| Crystal | Symmetry | Method | States at the Fermi level [per eV per atom] |
|---|---|---|---|
| La10Ge3Bi3 | #189 | r²SCAN | 0.65 |
| Pd2NiGe4 | #166 | r²SCAN | 0.35 |
| Fe5VTi2B2 | #127 | r²SCAN | 0.40 |
| AlCuPd3 | #63 | r²SCAN | 0.27 |
| NbMg2B6 | #191 | r²SCAN | 0.16 |
| NiCo6Ti5 | #71 | r²SCAN | 0.54 |
| MoNi3Te4 | #215 | r²SCAN | 0.67 |
| Ga3AuSr2 | #25 | r²SCAN | 0.29 |
| Hg3NaCs4F12 | #229 | r²SCAN | 0.27 |
| Ir4RhY2Ge3 | #115 | r²SCAN | 0.43 |
| NiVSi | #11 | r²SCAN | 0.53 |
| AuPt2Hf | #59 | r²SCAN | 0.35 |
| Ca4RuGa | C2/c | r²SCAN | 0.37 |
| Pt2MgLaP2 | #164 | r²SCAN | 0.20 |
| GaPt2 | #51 | r²SCAN | 0.15 |
| Rh2Ni4Y | #139 | r²SCAN | 0.79 |